With GGA-PBEsol, we obtain for MoWAl (I4mm, No. 107) an average volume per atom of 15.3 A^3/atom.

Calculations on Hf₂AlC MAX phase with optB88-vdW yield an average volume per atom of 16.7 A^3/atom.

With r²SCAN, we obtain for SrGeF₆ (Fm-3m, No. 225) (-1.2% isotropic strain within the (111) plane) an average volume per atom of 18.5 A^3/atom.

With optB88-vdW, we obtain for Pb₂CdSnTe₄ (P4mm, No. 99) (-0.8% isotropic strain within the (110) plane) an average volume per atom of 33.8 A^3/atom.

Calculations on Na6S2Se (I4/mmm) with LDA yield an average volume per atom of 22.9 A^3/atom.

With GGA-PBEsol, we obtain for KRbAsOF₅ (Imm2, No. 44) an average volume per atom of 16.7 A^3/atom.

Calculations on LaAgAlIn (F-43m, No. 216) with vdW-DF3-opt2 yield an average volume per atom of 23.2 A^3/atom.

With HSE06, we obtain for Li₂GaBS₄ (I-4, No. 82) an average volume per atom of 17.4 A^3/atom.